DFT results

[r2SCAN+rVV10] Mg and Zr co-doped wurtzite Al0.75Sc0.25N (2.08% and 2.08% of cation sites, respectively), unstressed, disorder represented by a single Al34Sc12ZrMgN48 quasirandom cell: mean Born effective charge of Al (perpendicular to c) = 2.61 e, mean Born effective charge of Al (along c) = 2.72 e, mean Born effective charge of Sc (perpendicular to c) = 3.00 e, mean Born effective charge of Sc (along c) = 3.27 e, mean Born effective charge of Mg (perpendicular to c) = 1.88 e, mean Born effective charge of Mg (along c) = 1.93 e
[r2SCAN+rVV10] polar orthorhombic (Pca21) HfO2 with Al on 12.5% of the cation sites and Nb on 12.5% of the cation sites, stress-free, one quasi-random Hf24Al4Nb4O64 cell: mean Born effective charge of Al = 3.38 e, mean Born effective charge of Hf = 5.22 e, mean Born effective charge of Nb = 6.07 e, mean Born effective charge of O = -2.55 e
[r2SCAN+rVV10] w-Al0.75Sc0.25N with 6.25% Si and 2.08% compensating vacancies on the cation sublattice, (0001) layer biaxially strained by +1%, one Al32Sc12Si3N48 quasirandom cell, no configurational averaging: mean Born effective charge of Al (perpendicular to c) = 2.63 e, mean Born effective charge of Al (along c) = 2.75 e, mean Born effective charge of Sc (perpendicular to c) = 2.99 e, mean Born effective charge of Sc (along c) = 3.32 e, mean Born effective charge of Si (perpendicular to c) = 3.21 e, mean Born effective charge of Si (along c) = 3.39 e
[r2SCAN+rVV10] tetragonal (P42/nmc) phase of HfO2 doped with Al on 6.25% of cation sites, with 1.56% of the O sites vacant for charge compensation, εxx = εyy = -3% referred to the polar phase's (001) plane, this phase's own lowest-energy orientation, one SQS realization, Hf30Al2O63 (remark: the tetragonal cell is distorted, and is tetragonal only on average): mean Born effective charge of Al = 3.08 e, mean Born effective charge of Hf = 5.17 e, mean Born effective charge of O = -2.56 e